* Pt_3 adsorbed on the (2×2) O(hcp)/Ru(0001) surface at 0.25 ML O coverage, unreacted with the surface: RPBE (remark: the same calculation in r2SCAN+rVV10 missed its lab check) energy of the heaped or upright form less the flat-lying form 0.86 eV